Calculations on Fe$_{3}$Cu$_{5}$ (P2/m, No. 10) with PBEsol+DMFT yield a largest persistent d-electron local moment in the paramagnet of 2.290 μ_B and a max. d-shell μ$_{inst}$ of 2.564 μ_B.